Computed values

reaction ring-C6* → chain-C6* on Si-terminated tetragonal WSi2(112), chain-C6: a chain of bare carbon atoms, ring-C6: a ring of bare carbon atoms | rev-vdW-DF2 (remark: this method missed its lab check; the surface itself rearranges; a pose that displaces a surface atom is lower) | reaction barrier measured from the adsorbed reactant 1.15 eV
the reaction Mo(HI)(NH)I3* → Mo(NH)I3* + HI* on Mo/N-terminated β-Mo2N(001) | rev-vdW-DF2 (remark: this method missed its lab check; the program warned about an electronic state; only an estimate, as no saddle converged) | reaction barrier measured from the adsorbed reactant 0.20 eV